DFT results

formula, case, method, net atomic charge of the tantalum centre from intrinsic atomic orbitals [e], charge of the departing O atom in the intrinsic atomic orbital basis [e]
transition state in the aqueous cleavage of the Ta-O bond of TaO(OH)2-OTaO(OH)2 (a cluster model of Ta2O5) by acid hydrolysis with H3O⁺, "2 further explicit waters, etchant at 1 mol/L, hydrolysis; at this point: Ta-O breaks", ωB97M-V/SMD//B3LYP-D4, 2.07, -0.79